First-principles data

## S substituting for one Si atom at a depth of 0.3 Å in Ni/Si-terminated NiSi(111), axes b < a < c
RPBE on rescaled rev-vdW-DF2 geometries results
remark: the same calculation in rev-vdW-DF2 missed its lab check on pure metals
substitution energy (S taken from gaseous H2S minus H2, Si returned to solid Si): -0.03 eV
segregation energy (from the like site 4.9 Å deep, negative if this site is favored): -1.46 eV